Relaxed structures from a DFT study of one impact of a neutral 50 eV Ar atom on hydroxylated monoclinic HfO2(-111), with 2.3 terminal OH and 2.3 bridging OH per nm², after 3.1 exchanges per nm² of OH for Cl; incident along the normal, aimed at a point 0.1 Å from the highest Hf atom, on a line that passes 1.87 Å from O at the top and 0.10 Å from Hf 1.0 Å below the top

They can include metastable forms, forms that only their symmetry keeps from distorting, and reference structures, such as a clean host or a free molecule. Many lattices were held, and may come from another functional. Learned potentials proposed many of the starting structures, and made any amorphous part.

A slab after an impact (4 Cl, 8 H, 48 Hf and 98 O atoms), relaxed in r2SCAN with the first 39 atoms held:
158
Lattice="11.8704 0 0 -4.9449 11.0328 0 0 0 28.2" pbc="T T F"
H 5.751 0.775 2.004
H 0.148 4.439 2
H 6.411 8.122 2.001
O 6.536 0.742 2.556
O 0.933 4.409 2.553
O 7.196 8.091 2.554
H 7.313 2.317 2.789
H 1.708 5.995 2.787
H -3.897 9.674 2.787
O 7.827 3.063 3.194
O 2.221 6.74 3.193
O -3.384 10.418 3.194
O 10.59 0.437 3.717
O 4.985 4.115 3.717
O -0.62 7.793 3.717
O 4.18 0.523 3.891
O -1.425 4.201 3.891
O 4.84 7.878 3.891
O 1.743 1.992 4.309
Hf 9.5 2.307 4.263
O 8.008 5.67 4.308
Hf 3.895 5.984 4.263
O 2.403 9.348 4.307
Hf -1.71 9.662 4.263
Hf 6.26 0.164 4.485
O 8.253 0.694 4.528
Hf 3.756 2.563 4.468
Hf 0.655 3.841 4.484
O 2.648 4.372 4.528
Hf -1.849 6.241 4.467
Hf 6.92 7.519 4.484
O -2.957 8.05 4.527
Hf 4.416 9.918 4.467
Hf 0.508 0.409 4.787
Hf 6.774 4.087 4.787
Hf 1.168 7.764 4.787
O 5.817 2.115 5.188
O 0.213 5.793 5.187
O 6.478 9.47 5.187
O -0.562 2.249 5.39
O 5.705 5.922 5.392
O 0.102 9.604 5.39
O 8.518 3.228 5.726
O 2.914 6.9 5.732
O -2.696 10.577 5.725
O 3.703 2.778 6.435
O -1.903 6.45 6.434
O 4.36 10.124 6.435
O 6.622 0.157 6.809
O 1.016 3.842 6.81
O 7.278 7.514 6.805
O 0.204 0.297 6.953
O 6.468 3.968 6.957
O 0.866 7.647 6.951
Hf 5.483 1.981 7.307
Hf -0.115 5.663 7.309
Hf 6.148 9.336 7.307
O 4.218 0.403 7.595
Hf -0.267 2.292 7.569
O -1.388 4.087 7.608
Hf 5.998 5.965 7.572
O 4.88 7.759 7.621
Hf 0.392 9.641 7.57
O 9.629 1.669 7.681
Hf 8.523 3.497 7.742
O 4.029 5.342 7.685
O -1.577 9.025 7.687
Hf -2.69 10.85 7.745
Hf 2.917 7.165 7.755
Hf 8.382 0.097 7.998
Hf 2.773 3.783 8.009
Hf -2.83 7.462 7.996
O 1.778 1.806 8.332
O 8.038 5.483 8.328
O 2.439 9.15 8.338
O 7.247 1.957 8.536
O 1.64 5.639 8.543
O -3.966 9.313 8.525
O 4.495 2.878 8.882
O -1.098 6.588 8.871
O 5.166 10.256 8.87
O -0.282 2.59 9.595
O 5.983 6.258 9.609
O 0.383 9.953 9.6
O -2.345 10.904 9.943
O 8.87 3.568 9.951
O 3.263 7.219 9.984
O 8.048 0.006 10.132
O 2.442 3.702 10.135
O -3.166 7.369 10.12
Hf 1.458 1.716 10.453
Hf 7.714 5.391 10.453
Hf 2.109 9.074 10.466
O 0.193 0.137 10.683
Hf 7.577 2.008 10.738
O 6.454 3.806 10.675
O 0.857 7.487 10.691
Hf 1.955 5.696 10.805
Hf -3.647 9.37 10.765
Hf 4.498 3.2 10.898
O 0.009 5.094 10.924
Hf -1.109 6.914 10.884
O 6.277 8.742 10.91
Hf 5.163 10.571 10.887
O 5.644 1.391 10.967
Hf -1.255 3.506 11.159
Hf 5.011 7.169 11.178
Hf -0.606 10.86 11.167
O 9.62 1.524 11.484
O 4.001 5.181 11.523
O -1.607 8.896 11.501
O 3.211 1.672 11.683
O -2.389 5.369 11.71
O 3.88 9.021 11.708
O 0.51 2.653 12.021
O 1.12 9.929 12.049
O 6.747 6.245 12.064
O 7.663 2.495 12.74
O -3.619 9.755 12.77
O 2.024 6.109 12.853
O -0.74 7.011 13.049
O 5.535 10.653 13.045
O 4.837 3.268 13.073
O 10.247 3.391 13.258
O 4.642 7.054 13.29
O -0.934 10.781 13.278
Hf 9.378 1.419 13.647
Hf 3.77 5.077 13.65
Hf -1.889 8.807 13.672
O 3.115 10.894 13.715
Hf -1.952 5.408 13.87
O -3.136 7.21 13.869
Hf 4.273 9.073 13.882
Hf 3.602 1.682 13.978
Hf 0.508 2.929 13.968
Hf 6.771 6.608 14.008
Hf 1.156 10.338 13.984
O 1.63 1.101 14.069
O 2.52 3.512 14.074
Hf 6.635 3.21 14.259
O 8.013 4.828 14.344
O 0.08 4.906 14.335
O 2.348 8.527 14.303
Hf -4.661 10.574 14.328
Hf 0.894 6.945 14.367
O 6.329 8.561 14.415
O 5.688 1.314 14.509
O 11.142 1.449 14.725
O 5.547 5.024 14.718
O -0.08 8.828 14.702
O 8.234 2.227 15.282
O -2.984 9.681 15.311
Cl 2.699 5.982 15.894
H -2.47 10.242 15.928
H 8.659 2.421 16.129
Cl -1.258 6.5 16.133
Cl 4.83 10.196 16.12
Cl 3.431 1.419 16.431
